Computed values

DFT (LDA) gives the (100) surface of B3N2As in Imm2 (d_slab = 5.7 Å) an electron affinity of 3.48 eV.
DFT (PBEsol) gives CuO in P42/mmc a lattice constant a of 2.905 Å, a lattice constant c of 5.125 Å, a density of 6.107 g/cm³, a mean distance to the nearest neighbour of 1.937 Å and a shortest distance between two atoms of 1.937 Å. Experiment gives CuO (monoclinic, C2/c) a density of 6.4 g/cm³ (298 K).
rSCAN gives La3Pt2 in R-3 (remark: doubtful: it includes the strain energy of another functional's geometry) a formation energy of -1.06 eV per atom.
DFT (r2SCAN) gives a neutral missing Ta atom (v(Ta)) (8-fold site) in hexagonal Ta5Si3 in P63/mcm (32-site supercell, μ_Ta at the Ta-rich limit) a formation energy of 1.86 eV.
HSE06@PBE predicts that Hf2PS2Cl in Pm has a theoretical band gap of 0.92 eV.
DFT (PBEsol) predicts that a (110) film of ScTaGaAl (about 7 Å thick (on the ordered crystal's own axes), with Zn for the outermost Al) has a mean distance to the nearest neighbour of 2.714 Å, a height between the outermost atoms of 5.128 Å and a distance from a replaced site to the nearest atom of the rest of the film of 2.665 Å.
hybrid DFT (HSE06) gives ScInAlN3 in P3m1 a theoretical widest gap near the Fermi level of 2.931 eV and a theoretical gap between filled and empty levels of 2.931 eV.
PBE+D3(BJ) gives HfZr2SSe5 in Cm a formation energy of -1.40 eV per atom.